r2SCAN+rVV10 run on W(110)-(2×1) with 0.5 ML of O in threefold hollow sites, surface W atom (bonded to O and 10 W, and to Cl of the adsorbate; 1.1 Å below the adsorbate-free surface's top heavy atom; one of 2 alike) beside the adsorbed product of the step MoO2Cl2 → MoO2Cl* + Cl*, coverage 0.88 × 10¹⁴ cm⁻² (remark: the product may have lower forms) finished: bond distance R(W–O) = 2.15 Å, W-W bond length (min) = 2.62 Å, longest W-W bond distance = 3.30 Å, length of the W-Cl bond to the adsorbed species = 2.63 Å